Calculated properties

HgPa3 (P4/mmm)
functional: r2SCAN meta-GGA
optical dielectric constant (real part, 633 nm): -11
imaginary part of the relative permittivity at 633 nm: 33

Sr2BaH6 (Immm)
functional: r2SCAN meta-GGA
E(VB) − E(VB−1): 1.36 eV

C13H28N2O13 (P1)
functional: r²SCAN+rVV10
effective mass of holes at 2° to the a-axis: 4.5 m_e
hole mass 3° off the (010) normal: 20 m_e

Ta2Ca4O9 (P21/c)
functional: r2SCAN meta-GGA
electron m* at 15° relative to the a axis: 1.0 m_e
m_e*[010]: 1.6 m_e
conduction-band effective mass at 15° from the normal to the (001) plane: 1.9 m_e

C26H18Br2Cl2CuN4O6S2 (P-1)
functional: r²SCAN+rVV10
hole effective mass along a direction 11° from [111]: 2.0 m_e
hole effective mass along a direction 9° from [11−1]: 8.2 m_e
hole effective mass along a direction 10° from [1−10]: 49 m_e

EuCu4As2 (R-3m)
functional: r2SCAN meta-GGA
mean atoms-in-molecules (AIM) basin volume for Eu: 19.3 Å³
mean atoms-in-molecules (AIM) basin volume for Cu: 12.6 Å³
mean atoms-in-molecules (AIM) basin volume for As: 21.9 Å³

Ir7Ni2La3 (R-3m)
functional: r2SCAN meta-GGA
DOS at E_F with SOC: 0.89 per eV per atom
cohesive energy with SOC: 6.07 eV/atom

WVO4 (P-1)
functional: r²SCAN+U
elastic constant C11: 291 GPa
elastic constant C12: 172 GPa
elastic constant C13: 182 GPa
elastic constant C22: 365 GPa
elastic constant C23: 141 GPa
elastic constant C33: 345 GPa

Np2CeK3Se6 (C2/m)
functional: r²SCAN+rVV10
E_form: -1.88 eV/atom

Nd2Ni2Al (Immm)
functional: r2SCAN meta-GGA
elastic constant C44: 20.3 GPa
elastic constant C55: 29.1 GPa
elastic constant C66: 39.4 GPa

InPt2La (Amm2)
functional: r2SCAN meta-GGA
shortest Pt–Pt distance: 2.78 Å
first-neighbor distance r(La–Pt): 2.80 Å
first-neighbor distance r(Pt–In): 2.82 Å

Fe2As3 (R-3c)
functional: r2SCAN meta-GGA
G-modulus: 67.9 GPa
modulus of elasticity in tension: 167 GPa
Poisson's ratio: 0.23
mass density: 7.03 g/cm³
incompressibility K: 102 GPa
universal anisotropy index (5G_V/G_R + K_V/K_R − 6): 0.57

VNp2K2S6 (C2/m)
functional: r²SCAN+rVV10 shifted to the HSE06 gap
index of refraction at 589 nm for light polarized perpendicular to the ab-plane: 2.18
refractive index along the a axis at 589 nm: 3.20
n (E ∥ b, λ = 589 nm): 3.27

ZnPtMg (Cmcm)
functional: r2SCAN meta-GGA
elastic constant C44: 28.3 GPa
elastic constant C55: 57.6 GPa
elastic constant C66: 36.7 GPa

RhNi2Ba8 (C2/m)
functional: r2SCAN meta-GGA
average spin moment per Ni atom including induced moments: 0.24 μB

CeBePuN3 (P21/m)
functional: r2SCAN meta-GGA
cell volume per atom: 13.7 Å³ per atom

GaNi6Zr2 (P-3m1)
functional: r2SCAN meta-GGA
mean atoms-in-molecules (AIM) basin volume for Zr: 13.4 Å³
mean atoms-in-molecules (AIM) basin volume for Ni: 13.3 Å³
mean atoms-in-molecules (AIM) basin volume for Ga: 13.2 Å³

UMnCl6 (P-31c)
functional: r²SCAN+U+rVV10
conduction-band effective mass parallel to the ab plane: 40 m_e

NiAl2S4 (P4122)
functional: r2SCAN meta-GGA
G-modulus: 54.1 GPa
modulus of elasticity in tension: 138 GPa
Poisson's ratio: 0.27
mass density: 3.28 g/cm³
incompressibility K: 101 GPa
universal anisotropy index (5G_V/G_R + K_V/K_R − 6): 0.60

In3Pt2Ti3 (P-62m)
functional: r2SCAN meta-GGA
Drude plasma frequency: 2.95 eV
rms Fermi velocity ⟨v_F²⟩^(1/2): 4.32 ×10⁵ m/s
product of electrical resistivity ρ and carrier mean free path λ: 27.0 ×10⁻¹⁶ Ω m²
ħω_p,min: 1.85 eV
highest plasma frequency ω_p in any direction: 4.39 eV
resistivity–mean free path product along the best axis: 13.0 ×10⁻¹⁶ Ω m²

Cu3Ba2O4Br2 (I4/mmm)
functional: r2SCAN meta-GGA
calculated bandgap: 0.00 eV

InSc2B2 (Cmmm)
functional: r2SCAN meta-GGA
optical dielectric constant (real part, 633 nm): 2.1
imaginary part of the relative permittivity at 633 nm: 14

AlCoV2 (I4/mmm)
functional: r2SCAN meta-GGA
V 3d PDOS at E_F (states/eV/V atom): 0.77
Co 3d PDOS at E_F (states/eV/Co atom): 0.58
Al 3p PDOS at E_F (states/eV/Al atom): 0.22

Sn3Ba2 (Cmce)
functional: r2SCAN meta-GGA
mean atoms-in-molecules (AIM) basin volume for Ba: 31.0 Å³
mean atoms-in-molecules (AIM) basin volume for Sn: 38.6 Å³